Computed values

r2SCAN gives Na3AlCr2Se6 [C2/m] a mean electron effective mass of 1.20 m_e.
r2SCAN+rVV10 predicts that cubic Rb$_2$NaTmCl$_6$ (rubidium sodium thulium chloride) [Fm$\bar{3}$m] has a formation energy of -2.49 eV/atom.
r2SCAN predicts that orthorhombic La$_3$OsO$_7$ (lanthanum osmium oxide) [Cmcm] has a mean Bader basin volume (La) of 18.2 Å³, a mean Bader basin volume (Os) of 10.9 Å³ and a mean Bader basin volume (O) of 13.6 Å³.
r2SCAN+U predicts that monoclinic BaCoTeO$_6$ [C2] has a bulk over shear modulus of 2.27, a longitudinal sound speed of 5.53 km/s, a transverse sound speed of 2.92 km/s, a mean sound speed of 3.26 km/s, a Debye temperature of 399 K and a minimum lattice thermal conductivity of 1.1 W/(m K).